DFT results

Within r2SCAN shifted to the HSE06 gap, PuMg₃N₄ [P2/c, no. 13] is found to have a calculated optical absorption onset relative to Eg of 0.25 eV, a photon energy hν at the 10 per micron onset of direct absorption of 1.82 eV, an absorption coefficient at 589 nm from direct transitions of 6.8 per μm and an ideal PCE at 0.5 μm absorber thickness (direct transitions only) of 22.5 %.

TlPd₅Te [P4/mmm, no. 123] was studied in r2SCAN, where its imaginary part of the interband dielectric function at 0.5 eV equals 69, its imaginary part of the interband dielectric function at 0.75 eV equals 47, its imaginary part of the interband dielectric function at 1 eV equals 35, its imaginary part of the interband dielectric function at 1.25 eV equals 34, its imaginary part of the interband dielectric function at 1.5 eV equals 39 and its imaginary part of the interband dielectric function at 2 eV equals 21.